With DFT-r2SCAN, we obtain for P solute at the Σ5(210)[001] STGB in fcc Rh (solute swapped for a Rh atom 1.1 Å from the plane of the boundary, one per 0.81 nm² of boundary area) (remark: this method missed its lab check) an impurity segregation energy with respect to the substitutional position in bulk Rh (negative = attractive) of -1.77 eV.